DFT results

r2SCAN + SOC gives La3YO6 in Ia-3, #206 a valence spin splitting of 0.00 meV, a valence spin splitting coefficient α of 0.00 eV Å, a conduction spin splitting of 0.00 meV and a conduction spin splitting coefficient α of 0.00 eV Å. r2SCAN + SOC gives lead(II) oxide in Pmn2_1, #31 a valence spin splitting of 0.00 meV and a conduction spin splitting of 250 meV. r2SCAN + SOC gives Ga2AlN3 in Imm2, #44 a valence spin splitting of 0.00 meV and a conduction spin splitting of 0.00 meV. r2SCAN + SOC gives Ba8Sb4H2O in I4/mmm, #139 a valence spin splitting of 0.00 meV, a valence spin splitting coefficient α of 0.00 eV Å, a conduction spin splitting of 0.00 meV and a conduction spin splitting coefficient α of 0.00 eV Å. r2SCAN + SOC predicts that NaScSn2F8 in P-1, #2 has a valence spin splitting of 0.00 meV, a valence spin splitting coefficient α of 0.00 eV Å, a conduction spin splitting of 0.00 meV and a conduction spin splitting coefficient α of 0.00 eV Å. r2SCAN + SOC predicts that CsBaYCl6 in P-31c, #163 has a valence spin splitting of 0.00 meV, a valence spin splitting coefficient α of 0.00 eV Å, a conduction spin splitting of 0.00 meV and a conduction spin splitting coefficient α of 0.00 eV Å. r2SCAN + SOC predicts that C2H7N4SBr in P-1, #2 has a valence spin splitting of 0.00 meV, a valence spin splitting coefficient α of 0.00 eV Å, a conduction spin splitting of 0.00 meV and a conduction spin splitting coefficient α of 0.00 eV Å. r2SCAN + SOC gives Cs2RbTl3Br6 in C2/m a valence spin splitting of 0.00 meV, a valence spin splitting coefficient α of 0.00 eV Å, a conduction spin splitting of 0.00 meV and a conduction spin splitting coefficient α of 0.00 eV Å.